Formula & Space group & Method & Volume [Å³ per atom] \\
\hline
Ba3ZrTi2O9 & P4mm & DFT-PBEsol & 13.3 \\